DFT results

Within r2SCAN+rVV10, Mg-substituted wurtzite BeO (16.7% cation-site substitution) (no applied stress, one SQS realization with cell contents Be40Mg8O48) is found to have a CN_eff(Be) of 3.9, a mean Be bond length of 1.660 Å, a CN_eff(Mg) of 4.0, a mean Mg bond length of 1.898 Å, a CN_eff(O) of 3.7 and a mean O bond length of 1.676 Å. polar orthorhombic (Pca21) ZrO2 with Be on 3.12% of the cation sites and compensating vacancies on 1.56% of the O sites ((001) film at +2% biaxial strain, one quasi-random Zr31BeO63 cell) was studied in r2SCAN+rVV10, where its CN_eff(Be) equals 3.0, its mean Be bond length equals 1.565 Å, its CN_eff(Zr) equals 6.4, its mean Zr bond length equals 2.149 Å, its CN_eff(O) equals 3.2 and its mean O bond length equals 2.124 Å. Within r2SCAN+rVV10, Be-doped, O-deficient anatase TiO2 (1 Be_Ti + 1 V_O in 12 f.u.) (lowest-energy arrangement identified, zero stress, space group Cm (No. 8)) (remark: not checked against measurements) is found to have a CN_eff(Be) of 4, a largest deviation of Be from its ideal lattice site of 0.59 Å and a largest deviation of O from its ideal lattice site of 0.54 Å. polar orthorhombic (Pca21) HfO2 with Be on 3.12% of the cation sites and compensating vacancies on 1.56% of the O sites ((001) film at -2% biaxial strain, one quasi-random Hf31BeO63 cell) was studied in r2SCAN+rVV10, where its CN_eff(Be) equals 3.0, its mean Be bond length equals 1.563 Å, its CN_eff(Hf) equals 6.7, its mean Hf bond length equals 2.111 Å, its CN_eff(O) equals 3.3 and its mean O bond length equals 2.085 Å. Within r2SCAN+rVV10, monoclinic (P21/c) Hf0.5Zr0.5O2 with Be on 3.12% of the cation sites and compensating vacancies on 1.56% of the O sites (clamped to the polar phase's (001) plane at +2% biaxial strain, in its own lowest orientation, one quasi-random Zr16Hf15BeO63 cell) is found to have a CN_eff(Be) of 3.0, a mean Be bond length of 1.572 Å, a CN_eff(Hf) of 6.6, a mean Hf bond length of 2.121 Å, a CN_eff(Zr) of 6.6 and a mean Zr bond length of 2.135 Å.